Computed values

Within r2SCAN+rVV10, polar orthorhombic (Pca21) HfO2 with Si on 3.12% of the cation sites and uncompensated vacancies on 1.56% of the O sites (stress-free, one quasi-random Hf31SiO63 cell) is found to have a cell volume per cation of 32.81 Å^3 and an avg. polar displacement of anions vs. ideal fluorite lattice sites of 0.274 Å.
An O atom (of a hydroxyl; neighbours Ga at 1.89 Å (which has 3 O), In at 2.16 Å (7 O); H at 0.980 Å; 0.98 Å from the defect) at an O vacancy holding two H (charge +2; as one H on metal and a hydroxyl; the missing O was bonded to 1 In and 2 Ga; nearest metals Ga at 1.6 Å, In at 2.1 Å, Ga at 2.7 Å, Ga at 3.0 Å and In at 3.2 Å) in amorphous In-Ga oxide (In:Ga = 1:1) was studied in r2SCAN ΔSCF (remark: a learned potential made the glass; without the cell's charged background, about 0.2 eV higher per unit of positive charge), where its O 1s core-level binding energy shift relative to the O average in the defect-free film equals 1.63 eV.
An O atom (bonded to 3 Ga; 3.99 Å from the defect) at interstitial H (charge -1; as H on metal; nearest metals Ga at 1.6 Å, Ga at 2.2 Å, Ga at 3.0 Å, Zn at 3.1 Å and Zn at 3.3 Å) in a-GaZnO (Ga:Zn = 1:1) was studied in DFT-r2SCAN (remark: not checked against measurements; a learned potential made the glass; usually not the lowest form at this charge; without the cell's charged background, about 0.2 eV higher per unit of positive charge; with the core hole its sign may differ), where its initial-state O 1s core-level binding energy shift relative to the O average in the defect-free film equals 0.13 eV and its O 1s BE shift (initial state only, same atom, defective minus pristine) equals -0.12 eV.
Within optB88-vdW//rev-vdW-DF2, the reaction Cu(acac)2(g) + 4 Al(CH3)3(g) → CuAl2(s) + 2 Al(acac)(CH3)2(g) + 8/3 CH3CCH(g) + 20/3 H2(g) (acac: acetylacetonate) (remark: this method missed its lab check, putting depositions too far uphill) is found to have an E_elec(products) − E_elec(reactants) of 2.02 eV, a reaction free energy at 200 °C with each gas at 1 bar of -1.97 eV, a reaction free energy at 300 °C with each gas at 1 bar of -2.58 eV and a reaction free energy at 400 °C with each gas at 1 bar of -3.20 eV.
Within RPBE//r2SCAN+rVV10, the etch reaction AlF3(s) + N2H4(g) → AlF3(N2H4)(g) of AlF3 (bulk) (space group R-3c) (remark: only r2SCAN+rVV10 has a lab check's verdict) is found to have an overall energy of reaction per atom etched of 0.36 eV.
Rh_Zr in monoclinic ZrO2 (spin-polarized, total moment 2 μB at charge state +1 and 1 μB at charge state 0) was studied in DD-r2SCAN (remark: such values missed their lab check), where its full width at half maximum of the emission band at 0 K for electron capture at charge +1 equals 0.51 eV.
Within a collision-limit estimate on r2SCAN-D4//PBE0-D3(BJ), the gas-phase reaction Ba(NEtMe)2 → Ba(NEtMe) + NEtMe (remark: not checked against measurements) is found to have a log10 of an upper bound on the high-pressure rate constant in s⁻¹ at 200 °C of -7.6, a log10 of an upper bound on the high-pressure rate constant in s⁻¹ at 300 °C of -2.9 and a log10 of an upper bound on the high-pressure rate constant in s⁻¹ at 400 °C of 0.5.
Within r2SCAN-D4//ωB97X-D3(BJ), the gas-phase dissociative ionization e⁻ + IrCp(CO)2 → Ir(CO)2 + Cp⁺ + 2 e⁻ (remark: not checked against measurements) is found to have a thermodynamic threshold energy at 0 K of 12.27 eV.
the intermediate in the aqueous cleavage of the Si-C bond of Si(OH)3-CH3 (a cluster model of a low-k organosilicate) by water (3 further explicit waters, in pure water, associative path; at this point: adduct) was studied in ωB97M-V/SMD//B3LYP-D4, where its Si-C WBO (bond to leaving group) equals 0.76, its IAO charge on the central Si atom equals 1.78 e and its q_IAO(leaving C) equals -0.92 e.
Within ωB97M(2)//PBE0-D3(BJ), the gas-phase reaction SiI3OCH(CH2N(CH3)2)(CH3) → SiI2OCH(CH2N(CH3)2)(CH3) + I is found to have a reaction enthalpy at 298 K of 256.3 kJ/mol.
Within rev-vdW-DF2, the reaction AlH(CH3)2I* + TaI4* → Ta(CH3)I4* + AlH(CH3)I* on Al-terminated Al3Ta(110) (remark: this method puts whole depositions too far uphill) is found to have a reaction energy at infinite separation of the adsorbed species of 0.64 eV.
Within HSE06 on r2SCAN geometries, an O atom (bonded to 1 In, 1 Ga and 1 Zn; 2.84 Å from the defect) at an O vacancy holding two H (charge 0; as two H on metals; the missing O was bonded to 3 In; nearest metals In at 2.1 Å, In at 2.1 Å, In at 2.1 Å, Ga at 3.2 Å and Zn at 3.7 Å) in amorphous oxide with a metal composition of In:Ga:Zn = 1:2:1 (remark: such values missed their lab check; a learned potential made the glass) is found to have an electric quadrupole coupling constant C_Q of the O-17 nucleus of 4.43 MHz.
clean Cu2O(111) with adsorbed H2O (molecularly adsorbed at 0.81 per nm²) was studied in RPA@PBEsol//r2SCAN+rVV10, where its adsorption energy (negative if bound) equals -1.03 eV.
Within RPBE on rescaled PBEsol geometries, the {100}-microfaceted close-packed step (A step) on the (111) surface of Al (space group Fm-3m) (vicinal model: unreconstructed (557), single-height steps, terrace width = 13.9 Å) (remark: the same calculation in r2SCAN+rVV10 missed its lab check) is found to have a step energy per repeat unit along the edge of 210 meV and a ledge energy per unit length of 73.1 meV/Å.
Si–Si bond cleavage in the SiGe cluster model SiH(GeH3)(SiH3)-SiH3 by HF2⁻ in aqueous solution (3 additional explicit water molecules, 1 M etchant, associative mechanism) was studied in r2SCAN-D4/SMD//B3LYP-D4 (remark: this method missed its lab check), where its Δ‡G at 25 °C (greatest increase from the reactants or any preceding local minimum) equals 116.7 kJ/mol and its log10 of the Eyring rate constant per bond (s⁻¹) at 25 °C and 1 M etchant equals -7.7.
Within ωB97M-V//ωB97X-D3(BJ), the gas-phase ligand exchange TiCl4 + Al(C2H5)3 → Ti(C2H5)Cl3 + Al(C2H5)2Cl (remark: not checked against measurements) is found to have a relative enthalpy ΔH of the singlet TS in step 2 of 2 at 298 K (separated reactants as zero) of -36.8 kJ/mol.